First-principles data

hydroxylated m-HfO<sub>2</sub>(-111) slab carrying 2.3 terminal OH and 2.3 bridging OH groups per square nanometre, reaction O-H* + O-SiCl3* → (O)2SiCl2* + HCl (later ligand exchange; following O-H* + SiCl4 → O-SiCl3* + HCl; the grafted Si is bonded to two O of the surface), 1.31 nm² cell | rev-vdW-DF2//r²SCAN+rVV10 (remark: r2SCAN+rVV10 missed its lab check on barriers; other bonds change too; the forward barrier counts from a state in which a bond has already changed; the saddle may be that of another motion) | ΔE‡ from an intermediate: 1.13 eV | ΔE‡_rev (from an intermediate): 0.42 eV
Ge(110) with a monolayer of H (one on each outermost Ge atom), etch step (*Ge)(*GeH)GeF2 + H2O(g) → (*Ge)GeF2(OH) + *GeH2 (H2O breaking the Ge-Ge chain bond; once the site has reacted with 1 HF), 1.36 nm² cell | r²SCAN+rVV10 (remark: this method missed its lab check on barriers) | activation barrier relative to the adsorbed reactants: 1.50 eV | ΔE‡ measured from the separated reactants: 1.17 eV | ΔE‡_rev: 0.86 eV
LaF<sub>3</sub> surface with (0001) orientation, ligand transfer F* + TiBr4 → Br* + TiFBr3, which hands Br to a top La atom (originally bonded to 9 F), 1.33 nm² cell | ωB97M-V//r²SCAN+rVV10 (remark: r2SCAN+rVV10 missed its lab check on barriers; a higher saddle may lie on the way; other bonds change too; the saddle may be that of another motion) | activation barrier relative to the adsorbed state: 0.33 eV | energy of the TS referenced to the separated reactants: -1.02 eV | reverse barrier height referenced to the adsorbed products: 0.81 eV | E<sub>a</sub>,overall (largest rise from any state to a later one, incl. desorption): 1.37 eV
diamond(001) (2×1), H-covered apart from the site, reaction Br* + H* → HBr(g) (recombinative desorption) at the two atoms of one dimer (C-Br and C-H), 1.01 nm² cell | rev-vdW-DF2//r²SCAN+rVV10 (remark: r2SCAN+rVV10 missed its lab check on barriers; a higher saddle may lie on the way; a lower path may exist; the products lie above the transition state; the saddle covers only part of the step; the saddle may be that of another motion; the surface rearranged as it relaxed) | activation energy: 2.70 eV | E<sub>a</sub>,overall incl. desorption (largest energy increase from any state to a later one): 3.06 eV